| formula | space group | case | method | result |
|---|---|---|---|---|
| boron nitride | No. 216 | (001)-plane biaxial strain: +2%, cell clamped out of plane | PBEsol | mean nearest-neighbor separation 1.583 angstrom; shortest B–neighbor distance in the first coordination shell 1.583 angstrom; longest B–neighbour distance in the first coordination sphere 1.583 angstrom |
| caesium bromide | No. 221 | constrained to the CsCl lattice | PBEsol | mean nearest-neighbor separation 3.518 angstrom; ⟨dNN⟩ (Br site, 8-fold coordination) 3.518 angstrom |
| chalcopyrite copper aluminium disulphide | No. 122 | constrained to the CuGaS2 lattice | PBEsol | mean nearest-neighbor separation 2.277 angstrom; ⟨dNN⟩ (Al site, 4-fold coordination) 2.273 angstrom |
| Au1 Y1 | No. 221 | constrained to the YCu lattice | PBEsol | mean nearest-neighbor separation 2.965 angstrom; ⟨dNN⟩ (Au site, 8-fold coordination) 2.965 angstrom |
| Al1 As3 In2 | No. 119 | constrained to the In2AlP3 lattice | PBEsol | mean nearest-neighbor separation 2.460 angstrom; ⟨dNN⟩ (As site, 4-fold coordination) 2.486 angstrom |
| HfNbN | P4/nmm | on the lattice of TaNbN | PBEsol | mean nearest-neighbor separation 2.203 angstrom; ⟨dNN⟩ (Hf site, 5-fold coordination) 2.208 angstrom |
| SnSiO4 | I-4 | -3.6% uniaxial strain along [001], other dimensions held | r²SCAN | mean nearest-neighbor separation 1.677 angstrom; shortest Si–neighbor distance in the first coordination shell 1.625 angstrom; longest Si–neighbour distance in the first coordination sphere 1.625 angstrom |
| ScYN2 | P4/nmm | on the lattice of ScInN2 | r²SCAN | mean nearest-neighbor separation 2.212 angstrom; ⟨dNN⟩ (Y site, 6-fold coordination) 2.325 angstrom |